Calculated properties

With r²SCAN+rVV10, we obtain for AlCu5O3S (P1) a net magnetic moment μ of 0.00 μB/atom.

With r²SCAN+rVV10, we obtain for GaInSe (P21/m) a net magnetic moment μ of 0.00 μB/atom.

Calculations on ScHf3C3N9 (P21) with r²SCAN+rVV10 yield a net magnetic moment μ of 0.00 μB/atom.

With r²SCAN+U+rVV10, we obtain for TiPb2O3 (Cmcm) a net magnetic moment μ of 0.00 μB/atom.

Calculations on Zn2Rh2Li2B (I4/mmm) with r²SCAN yield a net magnetic moment μ of 0.00 μB/atom.

Calculations on BaCl2 (P42/mnm) with r²SCAN+rVV10 yield a net magnetic moment μ of 0.00 μB/atom.

Calculations on LaCu3Sb2 (P6/mmm) with r²SCAN+rVV10 (remark: the magnetic order is undecided) yield a net magnetic moment μ of 0.00 μB/atom.

Calculations on Sc3InN4 (P-3m1) with r²SCAN yield a net magnetic moment μ of 0.00 μB/atom.

With r²SCAN+rVV10, we obtain for ZrSbAs (P4/nmm) a net magnetic moment μ of 0.00 μB/atom.

With r²SCAN, we obtain for HfAg2O3 (C2/m) a net magnetic moment μ of 0.00 μB/atom.

Calculations on Co3Fe (Immm) with r²SCAN yield a net magnetic moment μ of 2.15 μB/atom.

With r²SCAN, we obtain for VPd2LaO6 (Pnma) a net magnetic moment μ of 0.00 μB/atom.